DFT results

## Ba6As2PTe in P21/c
r2SCAN+rVV10 results
Fermi-level density of states: 0.31 per eV per atom

## Sc₆Mg₂Fe in Amm2
r²SCAN results
Fermi-level density of states: 0.93 per eV per atom

## MgRu₂Ga₂ in P4/mbm
r²SCAN results
Fermi-level density of states: 0.17 per eV per atom

## Sn6As5 in C2/m
r2SCAN+rVV10 results
Fermi-level density of states: 0.37 per eV per atom

## Sc₄FePt₃ in P4/mmm
r²SCAN results
Fermi-level density of states: 0.68 per eV per atom

## Ba₃Cu₄Al₂ in C2/m
r²SCAN results
Fermi-level density of states: 0.62 per eV per atom

## LaCu₃Ga₂ in P6₃/mmc
r²SCAN results
Fermi-level density of states: 0.43 per eV per atom

## BaPtAu₁₁ in C2/m
r²SCAN results
Fermi-level density of states: 0.28 per eV per atom

## YAu₈Ga₂ in C2/m
r²SCAN results
Fermi-level density of states: 0.27 per eV per atom

## Ti₃MnRh₂Ga₃ in P6̄2m
r²SCAN results
Fermi-level density of states: 0.49 per eV per atom

## YIrBi in F-43m
r2SCAN+rVV10 results
Fermi-level density of states: 0.85 per eV per atom

## Hf₂Ta₂Ir in I4/mmm
r²SCAN results
Fermi-level density of states: 0.91 per eV per atom

## MoAlGe in P3212
r²SCAN results
Fermi-level density of states: 0.65 per eV per atom

## Ba₂GaSbN in P2₁/m
r2SCAN+rVV10 results
Fermi-level density of states: 0.39 per eV per atom

## CaIrGeSi₂ in I4mm
r²SCAN results
Fermi-level density of states: 0.35 per eV per atom

## Sr₂MgNi₃As₄ in P4̄m2
r²SCAN results
Fermi-level density of states: 0.40 per eV per atom